When Si diffusion along the coincidence interface of W(001) with TiN(001) (matched at 8:9 surface cells, rotated by 45°, TiN strained by -0.2% and -0.2%) is calculated with RPBE (remark: the same calculation in r2SCAN missed its lab check; an idealized interface), the migration barrier of the pair of substitutional Si and a vacancy on W sites (along [010]) is 2.78 eV, the migration barrier of the pair of substitutional Si and a vacancy on W sites (along [-100]) is 2.78 eV, the migration barrier of the Si interstitial or interstitialcy (along [010]) is 3.21 eV and the migration barrier of the Si interstitial or interstitialcy (along [-100]) is 3.12 eV.